DFT results

compound  space group  theory  density of states within about 0.2 eV of the Fermi energy [states/eV per atom]
Ca2Ir2InSn3  Cm  HSE12s  0.318